First-principles data

formula  symmetry  method  result
rhombohedral cesium cadmium nitrite  R3  r²SCAN  average phonon frequency of the Cs atoms 66 cm^-1; average phonon frequency of the Cd atoms 105 cm^-1; average phonon frequency of the N atoms 710 cm^-1; average phonon frequency of the O atoms 424 cm^-1
ScCu4In  F-43m  r²SCAN  average phonon frequency of the Sc atoms 188 cm^-1; average phonon frequency of the Cu atoms 164 cm^-1; average phonon frequency of the In atoms 118 cm^-1
rhombohedral Ag3VSeS3  R3m  r2SCAN+rVV10  average phonon frequency of the Ag atoms 87 cm^-1; average phonon frequency of the V atoms 279 cm^-1; average phonon frequency of the Se atoms 152 cm^-1; average phonon frequency of the S atoms 265 cm^-1
tetragonal AgZn2InTe4  I-42m  r2SCAN+rVV10  average phonon frequency of the Ag atoms 84 cm^-1; average phonon frequency of the Zn atoms 133 cm^-1; average phonon frequency of the In atoms 119 cm^-1; average phonon frequency of the Te atoms 113 cm^-1
orthorhombic Cs2Sn2O3  Pnma  r2SCAN+rVV10  average phonon frequency of the Cs atoms 63 cm^-1; average phonon frequency of the Sn atoms 144 cm^-1; average phonon frequency of the O atoms 366 cm^-1
cubic Cr4GeS8  F-43m  r²SCAN  average phonon wavenumber 251 cm^-1; Debye temp. (from avg. phonon frequency) 482 K; widest gap in the phonon density of states 7 cm^-1; zero-point vibrational energy 46.7 meV/atom; isochoric specific heat capacity (298 K) 0.528 kJ/(kg K)
rhombohedral KScO2  R-3m  r²SCAN  average phonon frequency of the K atoms 163 cm^-1; average phonon frequency of the Sc atoms 277 cm^-1; average phonon frequency of the O atoms 390 cm^-1
orthorhombic BaAg2GeS4  I222  r²SCAN  average phonon frequency of the Ag atoms 71 cm^-1; average phonon frequency of the Ba atoms 78 cm^-1; average phonon frequency of the Ge atoms 209 cm^-1; average phonon frequency of the S atoms 232 cm^-1
monoclinic Ag3F8  P21/c  r²SCAN  average phonon frequency of the Ag atoms 176 cm^-1; average phonon frequency of the F atoms 289 cm^-1
tetragonal Ba2SrFe2O6  I4/mmm  r2SCAN+U  average phonon frequency of the Ba atoms 113 cm^-1; average phonon frequency of the Sr atoms 150 cm^-1; average phonon frequency of the Fe atoms 254 cm^-1; average phonon frequency of the O atoms 355 cm^-1
monoclinic Cu2Ru3O8  C2/m  r²SCAN  average phonon frequency of the Cu atoms 181 cm^-1; average phonon frequency of the Ru atoms 250 cm^-1; average phonon frequency of the O atoms 458 cm^-1
keithconnite (Pd20Te7)  -  r²SCAN  average phonon frequency of the Pd atoms 105 cm^-1; average phonon frequency of the Te atoms 121 cm^-1